Simulation summary

r2SCAN meta-GGA gives Li2B2Se5 (C2/c) a bulk modulus of 46 GPa.
r2SCAN+rVV10 gives Ba1 Bi2 O1 Y2 (P4/mmm, tetragonal) a bulk modulus of 51 GPa.